ωB97M-V/SMD//B3LYP-D4 gives H3O⁺-assisted hydrolysis of YCl2(H2O)–OY(OH)2(H2O) (a cluster mimicking Y2O3) at the Y–O bond in water (3 further explicit waters, etchant at 1 mol/L, hydrolysis) (remark: this method missed its lab check; the metal has fewer neighbors than in many solids, so may react far more easily than its film; the metal may hold too few waters; ωB97M-V's barriers on metals are below measured ones; forms with a further bridge, which can be much lower, were left out) a ΔE‡_elec(gas) contribution to ΔG‡ (25 °C) of 41.1 kJ mol⁻¹, a continuum solvation component of the Gibbs free energy barrier at 25 °C of 11.0 kJ mol⁻¹, a zero-point component ΔE_ZPE of the Gibbs activation energy at 25 °C of 0.7 kJ mol⁻¹, a thermal enthalpy term in the activation free energy at 25 °C of -5.5 kJ mol⁻¹ and a −TΔ‡S (25 °C) of 11.9 kJ mol⁻¹.